Calculated properties

1. Rb2Mo3As3 (space group P-6m2), neutral antisite molybdenum on the arsenic sublattice (MoAs) (site 1 of 2), 32-site supercell, all Δμ = 0 relative to the elemental phases: r2SCAN+rVV10 (remark: doubtful: it includes the strain energy of another functional's geometry) formation energy 4.28 eV
2. Mg5Y3 (space group Cmmm), neutral magnesium vacancy (VMg) (site 1 of 3), in the yttrium-rich limit, using a cell of 32 atoms: r2SCAN formation energy 1.43 eV
3. Sc3Ni4Ge4 (space group Immm), neutral scandium vacancy (VSc) (6-fold site), 33-site supercell, all Δμ = 0 relative to the elemental phases: PBEsol formation energy 3.31 eV
4. InGaAl2N4 (space group I-42m), neutral antisite gallium on the nitrogen sublattice (GaN), 40-site supercell, all Δμ = 0 relative to the elemental phases: AM05 (remark: doubtful: it includes the strain energy of another functional's geometry) formation energy 6.70 eV
5. RbCuC2 (space group P42/mmc), neutral C vacancy, 32-atom cell, from the pure elements: r2SCAN formation energy 3.88 eV
6. LaZrPd6 (space group P4/mmm), neutral Pd-on-Zr antisite, 32-atom cell, from the pure elements: PET-OMat-S (machine-learned potential) formation energy 3.24 eV
7. In2Al5As6Sb (space group Cm), neutral arsenic vacancy (VAs) (site 1 of 6), 42-site supercell, all Δμ = 0 relative to the elemental phases: r2SCAN formation energy 4.53 eV
8. ScPdCu (space group Cmcm), neutral palladium vacancy (VPd), 36-site supercell, all Δμ = 0 relative to the elemental phases: r2SCAN formation energy 2.28 eV
9. MgZn4Se4Te (space group Cm), neutral Se vacancy (site 4 of 4), 30-atom cell, from the pure elements: r2SCAN+SOC (remark: doubtful: it includes the strain energy of another functional's geometry) formation energy 3.98 eV
10. CsRbCdHgSb2 (space group P3m1), neutral H interstitial, 24-atom cell, from the pure elements: r2SCAN+D3(BJ)-ATM (remark: doubtful: it includes the strain energy of another functional's geometry) formation energy 0.95 eV
11. ZrRh2Cu (space group P4/mmm), neutral rhodium vacancy (VRh), 32-site supercell, all Δμ = 0 relative to the elemental phases: PET-OMat-S (machine-learned potential) formation energy 1.61 eV
12. Hf3PtS8, neutral hafnium vacancy (VHf) (site 1 of 2) in a sheet, 36-site supercell, all Δμ = 0 relative to the elemental phases: LDA (remark: doubtful: it includes the strain energy of another functional's geometry) formation energy 9.50 eV
13. MgIn2VO6 (space group R3), neutral V vacancy, 40-atom cell, from the pure elements: r2SCAN (remark: doubtful: the reference from which the result counts may be unsound) formation energy 8.44 eV
14. ZrPt5As (space group P4/mmm), neutral Pt-on-Zr antisite, 28-atom cell, from the pure elements: HSE06 (remark: doubtful: it includes the strain energy of another functional's geometry) formation energy 4.26 eV
15. TiTa5Al2C4 (space group P-3m1), neutral C vacancy (next to 3 Ta and 3 Ti), 48-atom cell, from the pure elements: r2SCAN+SOC (remark: doubtful: it includes the strain energy of another functional's geometry) formation energy 2.11 eV
16. Ti3VC2P2 (space group P3m1), neutral C vacancy (next to 6 Ti), 32-atom cell, from the pure elements: SCAN+rVV10 (remark: doubtful: it includes the strain energy of another functional's geometry) formation energy 2.70 eV
17. Ni2AuCu (space group I-4m2), neutral Au vacancy, 32-atom cell, from the pure elements: N12 (remark: doubtful: it includes the strain energy of another functional's geometry) formation energy 2.09 eV
18. La6RuNi4Al3Sn (space group P-6m2), neutral antisite ruthenium on the aluminum sublattice (RuAl), 30-site supercell, all Δμ = 0 relative to the elemental phases: PET-OMat-S (machine-learned potential) formation energy 0.99 eV
19. SnGe3Te4 (space group R3m), neutral antisite tellurium on the germanium sublattice (TeGe), 32-site supercell, all Δμ = 0 relative to the elemental phases: r2SCAN (remark: doubtful) formation energy 0.82 eV
20. CaPdAs2 (space group P2_1/m), neutral interstitial helium atom (He_{i}), 32-site supercell, all Δμ = 0 relative to the elemental phases: AM05 (remark: doubtful: it includes the strain energy of another functional's geometry) formation energy 1.14 eV
21. NaAgGa2S4 (space group I-4), neutral antisite silver on the gallium sublattice (AgGa) (site 1 of 2), 32-site supercell, all Δμ = 0 relative to the elemental phases: r2SCAN formation energy 3.93 eV
22. KLiMgO2 (space group C2/m), neutral magnesium vacancy (VMg), 30-site supercell, all Δμ = 0 relative to the elemental phases: SCAN (remark: doubtful: it includes the strain energy of another functional's geometry) formation energy 7.45 eV
23. Sr2Zn4AlGe3 (space group P-4m2), neutral germanium vacancy (VGe) (4-fold site), 30-site supercell, all Δμ = 0 relative to the elemental phases: PET-OMAD-S (machine-learned potential) formation energy 1.46 eV
24. Ca3Mg2Cu2P4 (space group P-3m1), neutral antisite calcium on the magnesium sublattice (CaMg), 33-site supercell, all Δμ = 0 relative to the elemental phases: HSE06 (remark: doubtful: it includes the strain energy of another functional's geometry) formation energy 0.40 eV
25. CaNi4Al8 (space group C2/m), neutral aluminum vacancy (VAl) (10-fold site), 26-site supercell, all Δμ = 0 relative to the elemental phases: PBEsol formation energy 2.16 eV
26. In4Ga3PAs6 (space group P1), neutral interstitial arsenic (As_{i}), 28-site supercell, all Δμ = 0 relative to the elemental phases: MS0 (remark: doubtful: it includes the strain energy of another functional's geometry) formation energy 2.76 eV
27. Ta2TiSi3C6 (space group P3m1), neutral antisite silicon on the tantalum sublattice (SiTa) (site 2 of 2), 36-site supercell, all Δμ = 0 relative to the elemental phases: HSE06 (remark: doubtful: it includes the strain energy of another functional's geometry) formation energy -0.21 eV
28. CsMg2Zn2As3 (space group P-4m2), neutral cesium vacancy (VCs), 32-site supercell, all Δμ = 0 relative to the elemental phases: LDA (remark: doubtful: it includes the strain energy of another functional's geometry) formation energy 2.91 eV
29. In2PAs (space group Pmm2), neutral indium vacancy (VIn) (site 3 of 5), 32-site supercell, all Δμ = 0 relative to the elemental phases: AM05 (remark: doubtful: it includes the strain energy of another functional's geometry) formation energy 3.42 eV
30. SrPbTi2O6 (space group C2/m), neutral oxygen vacancy (VO) (site 6 of 6), 40-site supercell, all Δμ = 0 relative to the elemental phases: r2SCAN formation energy 4.35 eV
31. Cd6SnO8 (space group Fm-3m), neutral oxygen vacancy (VO) (5-fold site), 30-site supercell, all Δμ = 0 relative to the elemental phases: PBEsol formation energy 3.25 eV
32. In6GaAlN8 (space group P3m1), neutral nitrogen vacancy (VN) (site 3 of 4), 32-site supercell, all Δμ = 0 relative to the elemental phases: PBEsol formation energy 1.78 eV